1. a-InGaZnO$_{4}$, O atom (bonded to 1 In, 1 Ga and 2 Zn; 3.90 Å from the defect) at interstitial H (charge +1; as a hydroxyl; nearest metals Ga at 2.5 Å, Zn at 2.5 Å, Zn at 2.5 Å, Zn at 2.6 Å and Ga at 3.0 Å): HSE06 on r2SCAN geometries (remark: such values missed their lab check; a learned potential made the glass) ¹⁷O quadrupole coupling constant (C_Q) -2.69 MHz